Calculated properties

Within hybrid DFT (HSE06), Sc substituting for Ta in Ta2Nb2Mn (space group I4/mmm) (1 in 10) is found to have a density of states within about 0.4 eV of the Fermi energy of 0.770 states/eV per atom.